Simulation summary

With r²SCAN+rVV10, we obtain for trigonal Hf2CBrCl (P3m1, trigonal) a minimum Hf–C interatomic distance of 2.28 angstrom, a minimum Hf–Cl interatomic distance of 2.65 angstrom and a minimum Hf–Br interatomic distance of 2.77 angstrom. Calculations on BaMo(PO4)2 (P-3) with r²SCAN+U yield a magnetic polarization J of 0.14 T. With r²SCAN+rVV10, we obtain for monoclinic Cs2Cu2CdBr6 (C2/m, monoclinic) an average Cs Bader charge of 0.86 e, an average Cu Bader charge of 0.49 e, an average Cd Bader charge of 1.07 e and an average Br Bader charge of -0.63 e. With r²SCAN+rVV10, we obtain for rhombohedral Ba8Pd3Cu (R-3m, rhombohedral) a magnetic polarization J of 0.018 T and a spin polarization at the Fermi level of 33 %. With DFT (r2SCAN), we obtain for Ir-193 Moessbauer spectrometry of monoclinic IrAsP (P2_1/c, monoclinic) an Ir Mössbauer isomer shift with respect to iridium metal of 0.09 mm/s. Calculations on SrIrGe2 (Cmcm) with DFT (r2SCAN) yield a zz component of the Sr electric-field-gradient tensor in its principal axis system of 2.20 ×10²¹ V/m², a ηQ(Sr) of 0.12, an absolute value of eQV_zz/h at the strontium nucleus of 16.2 MHz and a highest Sr NQR frequency of 2.70 MHz. With r²SCAN+rVV10 shifted to the HSE06 gap, we obtain for rhombohedral RhTe6I3 (R-3c, rhombohedral) a computed absorption edge offset above Eg of 0.01 eV, a lowest photon energy with direct absorption coefficient α_dir ≥ 10 μm⁻¹ of 1.67 eV, a direct absorption coefficient at 589 nm of 30 per μm and a limiting efficiency of a 0.5-micrometre-thick solar cell based on the direct absorption spectrum of 32.5 %. With DFT (r2SCAN), we obtain for tetragonal Y2Cu3ZnGa4 (P-4m2, tetragonal) an absorptive part of the interband relative permittivity at 3 eV of 10 and an absorptive part of the interband relative permittivity at 5 eV of 8.6. Calculations on tetragonal ThZn4Ga3 (P4/mmm, tetragonal) with DFT (r2SCAN) yield a zz component of the Th electric-field-gradient tensor in its principal axis system of 13.8 ×10²¹ V/m², a ηQ(Th) of 0.00, an absolute value of eQV_zz/h at the thorium nucleus of 1037 MHz, a highest Th NQR frequency of 311 MHz, a zz component of the Zn electric-field-gradient tensor in its principal axis system of -2.58 ×10²¹ V/m² and a ηQ(Zn) of 0.54. With r²SCAN+U, we obtain for rhombohedral Bi2NiMnO6 (R3, rhombohedral) a mean atomic volume of 11.8 Å^3/atom. Calculations on hexagonal YNiP (P-6m2, hexagonal) with DFT (r2SCAN) yield a zz component of the P electric-field-gradient tensor in its principal axis system of -0.53 ×10²¹ V/m² and a ηQ(P) of 0.00. With DFT (r2SCAN), we obtain for tetragonal Sc2PtCu2AuAl2 (P-4m2, tetragonal) a perceptual lightness L* of 76, a redness (a*) of 6, a b* (CIELAB color) of 17 and a chroma in the CIE L*a*b* colour space of 18.